{"compound": "Ta3Zn2N (001)", "space_group": "P4132", "system": "slab thickness = 3.5 Å", "method": "DFT (PBEsol)", "calculated band gap [eV]": 0.00}
{"compound": "Pt2S3", "space_group": "R-3m", "method": "r2SCAN+rVV10", "density of states within about 0.4 eV of the Fermi level [states/eV per atom]": 0.227}
{"compound": "Sr6RhGa2", "space_group": "P31m", "system": "neutral V_Sr (11-fold site), cell size N_atoms = 27", "method": "optB88-vdW", "density of states within about 0.4 eV of the Fermi level [states/eV per atom]": 0.757}
{"compound": "Ru7Rh2Pt", "space_group": "P-6m2", "system": "Ag substituting for Ru (site 3 of 4), 14.3% Ag", "method": "DFT (PBEsol)", "density of states within about 0.4 eV of the Fermi level [states/eV per atom]": 1.007}
{"compound": "TiP2S6", "space_group": "R3", "system": "sheet, 1 layer", "method": "HSEsol", "calculated smallest direct gap [eV]": 2.354}
{"compound": "Cu3PS2Se2", "space_group": "Pmn21", "system": "I_Se (site 1 of 2), 1/8 substitution", "method": "r2SCAN meta-GGA", "net spin moment of the cell [μB]": 1, "largest spin moment on one atom [μB]": 0.191}
{"compound": "ordered NbWS2.5Se1.5", "space_group": "P1", "method": "optB88-vdW", "density of states within about 0.4 eV of the Fermi level [states/eV per atom]": 0.393}
{"compound": "MnPdTe4", "space_group": "C2/m", "system": "(010) surface, 4.0 Å film", "method": "r2SCAN meta-GGA", "remark": "doubtful", "surface energy [J/m2]": 0.34}
{"compound": "TaNb2Rh3", "space_group": "P4/mmm", "system": "neutral V_Ta, vs. pure elements, 24 atoms/cell", "method": "SevenNet-0 (machine-learned potential)", "defect formation energy [eV]": 1.72}
{"compound": "anhydrite III (calcium sulfate)", "space_group": "P6422", "system": "Mg_Ca, 1/6 substitution", "method": "HSE06 hybrid DFT", "remark": "doubtful: it includes the strain energy of another functional's geometry", "substitution energy [eV]": 2.37}
{"compound": "NbTi5O12", "space_group": "C2/m", "system": "neutral O vacancy (site 1 of 5), 36-atom cell, from the pure elements", "method": "optPBE-vdW", "remark": "doubtful: it includes the strain energy of another functional's geometry", "defect formation energy [eV]": 5.55}
{"compound": "SrCaPtAl (11-20)", "space_group": "R3m", "system": "slab thickness = 12.9 Å", "method": "r2SCAN meta-GGA", "surface energy [J/m2]": 0.76}
{"compound": "tetragonal iron disilicide", "system": "Os_Fe, 1/8 substitution", "method": "PBEsol+DMFT", "largest lasting moment of a d shell in the paramagnet [μB]": 0.250, "largest instantaneous moment of a d shell [μB]": 1.579}
{"compound": "wurtzstannite copper zinc germanium sulfide", "system": "Br_S (site 2 of 3), 1/16 substitution", "method": "DFT (PBEsol)", "substitution energy [eV]": 1.09}
{"compound": "scheelite-type yttrium orthovanadate (101)", "system": "slab thickness = 13.7 Å", "method": "DFT (PBEsol)", "calculated smallest direct gap [eV]": 2.958, "measured": "bulk YVO4 (I41/amd): optical gap 4.0 eV (absorption edge, approximate)"}
{"compound": "Ca9Te2SeC9", "space_group": "P-62m", "method": "rSCAN", "onset of strong absorption (10 per μm) [eV]": 2.238, "reflectance at 589 nm [%]": 27.36, "refractive index at 589 nm": 3.190, "extinction coefficient at 589 nm": 0.103, "refractive index at 193 nm": 1.943, "extinction coefficient at 193 nm": 1.762}
{"compound": "Y6MoSb2 (10-10)", "space_group": "P-62m", "system": "slab thickness = 14.0 Å", "method": "DFT (PBEsol)", "work function [eV]": 3.02}
{"compound": "ordered Ge0.4Si0.6C", "space_group": "P1", "system": "Bi_Ge (next to 1 C), 1/8 substitution", "method": "r2SCAN meta-GGA", "density of states within about 0.4 eV of the Fermi level [states/eV per atom]": 0.140}
{"compound": "Ti10PdSb5", "space_group": "C2", "system": "neutral C interstitial, 32-atom cell, from the pure elements", "method": "r2SCAN meta-GGA", "defect formation energy [eV]": 1.04}
{"compound": "ordered YAuSi0.75Ge0.25", "space_group": "Cm", "method": "DFT (PBEsol)", "volume [Å³/atom]": 19.9}
{"compound": "Ti6CoIn2", "space_group": "P-62m", "system": "Sn_In, 1/6 substitution", "method": "r2SCAN meta-GGA", "substitution energy [eV]": -0.69}
{"compound": "InSbTe4 (010)", "space_group": "C2/m", "system": "slab thickness = 4.3 Å", "method": "DFT (PBEsol)", "mean distance to the nearest neighbour [Å]": 2.757, "distance between the film's outermost nuclei [Å]": 3.052, "shortest distance between two atoms [Å]": 2.739}
{"compound": "BaSr2Mg", "space_group": "C2/m", "method": "HSEsol", "density of states within about 0.4 eV of the Fermi level [states/eV per atom]": 0.930}
{"compound": "body-centered cubic molybdenum", "system": "Ti_Mo, 1/32 substitution", "method": "BEEF-vdW", "remark": "doubtful", "substitution energy [eV]": -0.89}